First-principles data

| compound | space group | case | theory | remark | result |
|---|---|---|---|---|---|
| silicon(IV) oxide | P3121 | (0001) cleavage, α-quartz form, split where the interplanar distance is 0.54 Å, O atoms topmost on each fracture face | HSE06 on r2SCAN geometries | not checked against measurements; may depend on the slab's thickness; the slab may have begun to change phase, so it may depend on the thickness | work of cleavage into two relaxed (1×1) surfaces 1.036 J/m^2 |
| gaseous CoCl(CO)3 | - | - | ωB97X-D3(BJ) | - | magnitude of the dipole moment 4.51 D |
| T-phase (P4mm) PbZr0.5Ti0.5O3 (001) layer between two grounded Al (001) contacts | - | 17 cation planes thick, ending in PbO, ordered alloy, fcc Al strained to fit the film, abrupt single-domain model, planes counted from the interface that the polarization points away from | r2SCAN+rVV10 | not checked against measurements; an electrode reconstructed | layer-resolved density of states at EF for cation layer 1 0.016 per eV per cation; layer-resolved density of states at EF for cation layer 2 0.0034 per eV per cation; layer-resolved density of states at EF for cation layer 3 0.00062 per eV per cation; layer-resolved density of states at EF for cation layer 4 0.00021 per eV per cation; layer-resolved density of states at EF for cation layer 5 1.3e-05 per eV per cation; layer-resolved density of states at EF for cation layer 6 6.9e-06 per eV per cation |
| Ru(0001) with a quarter monolayer of atomic oxygen adsorbed at hcp hollows in a (2×2) arrangement | - | C atom (in CO; bonded to O, and to Ru of the surface) of reacted COS (split into CO (on Ru) and S (on Ru)), coverage 0.99 × 10¹⁴ cm⁻² | r2SCAN on r2SCAN+rVV10 geometries | other products may be lower | initial-state Bader charge of C (no core hole) 0.95 e; Bader charge on C in the core-hole state, including the charge of the hole 0.27 e; extra electrons in the adsorbate's Bader volumes with the core hole relative to the ground state (overestimate of charge transfer) 1.08 |
| clean tungsten (110) surface | - | reaction MoCl5 → MoCl4* + Cl* at a full inhibitor layer of butylphosphonic acid (bound by BuPO3H2 → PC4H10O3* + ½ H2; 5.4 per nm²), 1.48 nm² slab cell, gas phase at 10 Pa | transition-state theory on r2SCAN+rVV10 | not checked against measurements; a product has no bond to the surface, and might desorb; an unconfirmed saddle; each molecule is taken to wait as the bound ion; other bonds change too; with estimated vibrations | log10 of the back-reaction rate constant in s⁻¹ at 400 °C 7.7 |
| oxidation of the Si-Si bond in the silicon cluster model Si(SiH3)3-SiH3 by H2O2 in aqueous solution | - | 3 additional explicit water molecules, 1 M etchant, stepwise oxidation | r2SCAN-D4/SMD//B3LYP-D4 | this method missed its lab check | Gibbs energy of activation at 25 °C taken as the largest increase from the reactants or any preceding minimum 87.5 kJ mol⁻¹; log10 k (Eyring, per bond, k in s⁻¹, 25 °C, 1 M etchant) -2.5 |
| amorphous Al2O3 with 7.2 OH per 100 Å² of surface | - | reaction SiH3Cl → SiH3* + Cl*, 1.11 nm² slab cell, gas phase at 10 Pa | transition-state theory on rev-vdW-DF2//r2SCAN+rVV10 | this method missed its lab check on sticking probabilities; a lower path may exist; includes a surface proton's move; one patch of a glass that a learned potential made; the slab has a lower form; with estimated vibrations | log10 of the rate constant from the adsorbed state in s⁻¹ at 250 °C 0.8 |
| gas-phase reaction GaH2(NHtBu) → GaH + tBuNH2 | - | - | PBE0-D3(BJ) | not checked against measurements | one-step enthalpy of the transition state relative to the reactants at 298 K 235.6 kJ mol⁻¹; activation entropy ΔS‡ at T = 298 K and p = 1 bar for a single step 9 J/(mol K) |
| gas-phase electron-impact dissociative ionization SnH2Br + e⁻ → Br⁺ + SnH2 + 2e⁻ | - | - | ωB97M-V//ωB97X-D3(BJ) | not checked against measurements | reaction threshold energy from thermochemistry at 0 K 13.96 eV |
| reaction AlH* → Al* + H* on Al-terminated γ-TiAl(110) | - | - | harmonic transition-state theory on r2SCAN+rVV10//rev-vdW-DF2 | the same calculation in rev-vdW-DF2 missed its lab check on barriers; the slab's lower magnetic state isn't used | log10 of the forward rate coefficient in s⁻¹ at 200 °C 1.7; log10 of the forward rate coefficient in s⁻¹ at 300 °C 3.6; log10 of the forward rate coefficient in s⁻¹ at 400 °C 5.0; log10 of the reverse rate coefficient in s⁻¹ per surface site at 300 °C, for unit coverages of the reacting species 5.6 |
| dissociation of adsorbed CHC into C2* and H* on Al-terminated θ-CuAl2(001) | - | - | harmonic transition-state theory on r2SCAN+rVV10//rev-vdW-DF2 | the same calculation in rev-vdW-DF2 missed its lab check on barriers; the surface itself rearranges | log10 of the forward rate coefficient in s⁻¹ at 200 °C 5.5; log10 of the forward rate coefficient in s⁻¹ at 300 °C 6.9; log10 of the forward rate coefficient in s⁻¹ at 400 °C 7.9; log10 of the reverse rate coefficient in s⁻¹ per surface site at 300 °C, for unit coverages of the reacting species 9.0 |
| gaseous HfCp2(OMe) | - | name: bis(cyclopentadienyl)(methoxo)hafnium | ωB97X-D3(BJ) | - | shortest Hf–C bond length (central atom to ligand) 2.454 Å; center-to-ligand d_max(Hf–C) 2.542 Å; Hf–O distance 1.955 Å; Cp–Hf–Cp bond angle 133 degrees; smallest Cp–Hf–O bond angle 111 degrees; widest Cp-Hf-O bond angle 115 degrees |
| single Pd atom on defective monolayer h-BN (free-standing, 4-atom vacancy: one B and its three first neighbours) | - | - | HSE06+rVV10 on r2SCAN+rVV10 geometries | the same calculation in r2SCAN+rVV10 missed its lab check | Eb at the lowest-energy site, relative to the free atom (positive = bound) 3.89 eV; energy at the most stable site relative to an adatom on the pristine sheet -2.90 eV |
| gas-phase dissociation Si(NEtMe)(OMe)3 → Si(OMe)3 + NEtMe | - | - | r2SCAN-D4//ωB97X-D3(BJ) | not checked against measurements | bond cleavage energy at 0 K 3.97 eV |
| bare, unpassivated amorphous InGaZnO4 | - | surface Ga atom (bonded to 3 O, and to N of the adsorbate; 1.8 Å below the adsorbate-free surface's top heavy atom) beside intact adsorbed SiMe3(NHSiMe3), coverage 0.86 × 10¹⁴ cm⁻² | PBEsol ΔSCF on r2SCAN+rVV10 geometries | its lab check passed, but had no case like this; one small patch, and a learned potential made the glass; a bond of the surface opens | XPS chemical shift of Ga 2p3/2 from the substrate component 0.08 eV |
| wurtzite-structure Al0.67Sc0.33N with 25% of its cation sites occupied by Ga | - | zero stress, single Al20Sc16Ga12N48 SQS, monodomain state | r2SCAN+rVV10 | not checked against measurements | piezoelectric constant e33 2.21 C/m2; piezoelectric constant e31 -0.68 C/m2; piezoelectric constant e15 -0.26 C/m2; effective e31 of a clamped film -1.99 C/m2 |